compound; space group; case; functional; remark; result
Hf3C2O; C2/m; -; MACE-MPA-0 (machine-learned potential); -; volume 12.3 Å³/atom
rhombohedral NiAgCu4Al2; R3m, #160; -; r2SCAN+rVV10; -; density of states within about 0.2 eV of the Fermi level 0.297 states/eV per atom
AgCuAl2; P3m1; -; PBEsol; -; density of states within about 0.4 eV of the Fermi level 0.300 states/eV per atom
trigonal Nb3WMn8; P3m1, #156; neutral Mn-on-Nb antisite (next to 12 Mn, 3 Nb and 1 W), 36 atoms/cell; r2SCAN; doubtful; "mean outward shift of the defect site's first shell of neighbours -0.035 Å; largest shift of a host atom 0.051 Å"
tetragonal AgInGeSe4; I-4, #82; neutral In vacancy, pure-element reservoirs, 35-atom supercell; LDA; doubtful: it includes the strain energy of another functional's geometry; defect formation energy 3.45 eV
hexagonal In3AlO6; P-6m2, #187; -; r2SCAN+rVV10; -; mean electron mass 0.24 m_e
triclinic Rb5Co2O4; P-1, #2; Ir on the Co site (3-fold site), 1 of 8 replaced; r2SCAN+rVV10; doubtful: it includes the strain energy of another functional's geometry; substitution energy 1.83 eV
rhombohedral Ti4Ru; R-3m, #166; -; PBEsol; -; bulk modulus 151 GPa